compound; space group; case; theory; result; experiment
Mn₅WSc₄; No. 123; antiferromagnetic order between adjacent (110) planes; DFT (PBEsol); "density 7.067 g/cm³; mean distance to the nearest neighbour 2.665 Å"; -
Ag₃YSb₂; No. 164; -; DFT (PBEsol); "density 8.403 g/cm³; mean distance to the nearest neighbour 2.848 Å; lattice constant a 4.580 Å; lattice constant c 7.135 Å; mean distance from the Y site to its 6 nearest neighbours 3.104 Å"; -
CuI₂; No. 12; -; rev-vdW-DF2; "density 5.696 g/cm³; mean distance to the nearest neighbour 2.620 Å; lattice constant a 7.657 Å; lattice constant b 3.780 Å; lattice constant c 7.299 Å; β of the conventional cell 118.9 °"; -
TiZr₃O₈; No. 215; (001)-plane biaxial strain: -2.4%; hybrid DFT (HSE06); "density 5.924 g/cm³; mean distance to the nearest neighbour 1.972 Å; shortest distance from Zr to its first shell of neighbours 2.052 Å; longest distance from Zr to its first shell of neighbours 2.340 Å; strain normal to the (001) plane 1.914 %"; -
SnGeP2; I-42d; -; DFT (r2SCAN); "density 4.629 g/cm³; mean distance to the nearest neighbour 2.456 Å; lattice constant a 6.596 Å; lattice constant c 8.354 Å; mean distance from the Sn site to its 4 nearest neighbours 2.798 Å"; -
C₅H₇Br₂N₅; No. 62; -; HSE06+D3; "density 2.191 g/cm³; mean distance to the nearest neighbour 1.226 Å; lattice constant a 13.50 Å; lattice constant b 6.739 Å; lattice constant c 9.895 Å; mean distance from the Br site to its first shell of neighbours 2.197 Å"; -
Ni₃Co₅Ir₂; No. 156; -; DFT (r2SCAN); "density 12.12 g/cm³; mean distance to the nearest neighbour 2.481 Å; lattice constant a 2.580 Å; lattice constant c 20.32 Å; mean distance from the Ir site to its 12 nearest neighbours 2.596 Å"; -
Heusler Cu₂MnSb; -; -; DFT (PBEsol); "density 8.497 g/cm³; mean distance to the nearest neighbour 2.682 Å; lattice constant a 6.193 Å; mean distance from the Cu site to its 8 nearest neighbours 2.682 Å"; a = 6.097 Å (L2_1 (Heusler))